At the r2SCAN level, a (01-11)-oriented surface of trigonal lanthanum aluminum germanide LaAl2Ge2 in P-3m1, trigonal shows an E_surf of 0.73 J m-2.
According to r2SCAN, orthorhombic Pb2ZnSeF4 in Imm2, orthorhombic has a cell volume per atom of 18.9 Å³ per atom.
At the r2SCAN+rVV10 level, tetragonal Rb2ZnSiSe4 in I-42m, tetragonal shows a mass per unit volume of 4.43 g/cc, an energy above the convex hull of competing phases of 24 meV/atom and a crystal binding energy relative to isolated atoms of 3.40 eV per atom.
According to PBEsol, monoclinic Ta5C3N3 in C2/m, monoclinic has a cell volume per atom of 11.4 Å³ per atom.
According to r2SCAN, interstitial H in Fe3Co in P4/mmm has a binding energy E_b of one inserted H atom of -0.26 eV, a relaxation volume Ω_rel of an interstitial hydrogen atom of 3.4 Å3, a ΔM_tot of the cell on adding one H atom of 0.33 μ_B and a net magnetic moment reduction caused by one added H atom of -0.33 μ_B.
At the r2SCAN level, trigonal Li2Ir intermetallic in P-3m1, trigonal shows a shear modulus of 26 GPa and a Young's modulus of elasticity of 70 GPa.
According to an estimate of Ce³⁺'s light (r2SCAN+U ΔSCF and a learned potential's force constants), monoclinic Ba2Si3O8 in P2_1/c, monoclinic has an estimated ΔE_Stokes(Ce³⁺) of 0.19 eV and an estimated FWHM of each of the two Ce³⁺ emission bands at 300 K of 176 meV.
At the r2SCAN level, a (20-1)-oriented surface of monoclinic SrHgCd2GeS6 in Cc, monoclinic shows an E_surf of 0.42 J m-2.
According to r2SCAN, rhombohedral magnesium chromium nitride Mg2Cr3N5 in R-3m, rhombohedral has a maximum on-site magnetic moment of 2.13 μ_B, a spontaneous magnetization of 0.00 T, a Fermi-level spin polarization magnitude of 0.00 % and a FM stabilisation energy against the most favourable competing order of -19 meV per magnetic atom.
According to LDA, tetragonal lanthanum gallium nitride LaGaN in P4/nmm, tetragonal has a cell volume per atom of 17.2 Å³ per atom.
According to HSE06, hexagonal CsTaW3Te2S6 in P-6m2, hexagonal has a computed VBM–CBM gap of 1.61 eV.
At the r2SCAN level, niggliite (PtSn) (no spin) shows a mass per unit volume of 12.82 g/cc, a crystal binding energy relative to isolated atoms of 5.04 eV per atom and a total DOS at the Fermi energy of 0.344 per eV per atom. As measured, PtSn (niggliite, nickeline group, P63/mmc) has a density of 13.18 g/cm³.
According to r2SCAN, cubic tantalum niobium gallium carbide Ta3NbGa2C in Fd-3m, cubic has a magnetic moment of 0.00 Bohr magnetons per atom.
According to r2SCAN, rhombohedral CoZn3Ga intermetallic in R-3m, rhombohedral has a cell volume per atom of 16.2 Å³ per atom.
At the r2SCAN+rVV10 level, triclinic BiZnHf2Ti3NbO16 in P-1, triclinic shows a cell volume per atom of 11.3 Å³ per atom.
At the a learned potential (on structures that it relaxed and DFT didn't) level, Mg5Mn2O8 in Immm (ion: Li, by: interstitial, directions: 1) (remark: here with no correction for the supercell's size) shows a ML-potential diffusion barrier for interstitial lithium along the most favourable path of 4.93 eV.
According to HSE06, KGdCuWO6 in P21/m has a formation energy per atom of -2.23 eV per atom.
According to r2SCAN+rVV10, a (001)-oriented surface of post-perovskite CaPtO3 has an E_surf of 2.00 J m-2.
At the r2SCAN level, tetragonal VW5Sn intermetallic in I4/mmm, tetragonal (remark: the magnetic order is undecided) shows a magnetic moment of 0.00 Bohr magnetons per atom.
According to r2SCAN+rVV10, against HSE06's band edges, Li on Mg's site in Mg3ZnSe4 in Pmn21 has an acceptor level position above E_v of 0.81 eV, a deepest defect transition level, from the nearer of the VBM and CBM of 0.81 eV, a peak position of the acceptor luminescence band of 1.92 eV and a classical carrier capture barrier ΔE_b of 1.39 eV.
According to r2SCAN+rVV10, CsRbAl2Te4 in C2/c has a bulk modulus B of 22 GPa.
According to r2SCAN, tetragonal lutetium tungsten oxide Lu2WO6 in P4_2/mnm, tetragonal has a shear modulus of 83 GPa and a Young's modulus of elasticity of 216 GPa.
According to HSE06, monoclinic barium copper thorium selenide Ba2Cu2ThSe5 in C2/m, monoclinic has a magnetic moment of 0.00 Bohr magnetons per atom.
According to r2SCAN, a (001)-oriented surface of orthorhombic WMoP2N2 in Pmc2_1, orthorhombic (remark: may be polar) has an E_surf of 2.06 J m-2.